First-principles data

Q: What does revPBE give for CdHgZnSe3 [Imm2] (in the CdHgZnS3 lattice)?
A: The calculated Eg^dir is 0.559 eV.